Calculated properties

Formula	Space group	Method	net spin moment [μB/atom]
monoclinic Cs₂ReI₄Cl₂	#12	r2SCAN+rVV10	0.00
orthorhombic CrVO₄	#63	r2SCAN+U	0.00
orthorhombic Ni₃VTe₂S₂	#35	r²SCAN	0.25
Fe2Ni3Pt2	C2/m	r²SCAN	1.31
tetragonal HfMn₂Ge₂	#139	r²SCAN	0.98
cubic Cs₉Fe₂Se₇	#198	r2SCAN+rVV10	0.00
orthorhombic Ti₃FeNi₂	#65	r²SCAN	0.00
tetragonal Co₂PtSi₂	#127	r²SCAN	0.00
orthorhombic EuMnPO	#26	r²SCAN	0.00
orthorhombic La₄Pt₂In	#55	r²SCAN	0.12
trigonal CrSeBr	#156	r2SCAN+rVV10	1.00
tetragonal K₂WOCl₅	#107	r2SCAN+U+rVV10	0.00
trigonal Ti₂Co₃In	#164	r²SCAN	0.33
tetragonal Ba₂Mn₂OSe₂F₂	#139	r²SCAN	0.00
monoclinic FeP₄O₁₂	#15	r2SCAN+U	0.00
hexagonal CeGdH₂Cl₄	#187	r2SCAN+rVV10	0.00